Computed values

When Sc4Pd2AuIn (R-3m) is calculated with r²SCAN, the 5s-projected electron count per In site in the occupied bands is 1.3, the indium 5s band centre (filled states only, Fermi level at zero) is -6.08 eV, the 5p-projected electron count per In site in the occupied bands is 2.8 and the indium 5p band centre (filled states only, Fermi level at zero) is -2.39 eV.
We ran r²SCAN+rVV10 on NaSr3Sb2H (Immm, No. 71) and found that its 5s-projected electron count per Sb site in the occupied bands is 1.8, its mean energy of the filled antimony 5s states measured from the valence band edge is -8.07 eV, its 5p-projected electron count per Sb site in the occupied bands is 5.0, its mean energy of the filled antimony 5p states measured from the valence band edge is -1.19 eV, its 1s-projected electron count per H site in the occupied bands is 1.6 and its mean energy of the filled hydrogen 1s states measured from the valence band edge is -3.76 eV.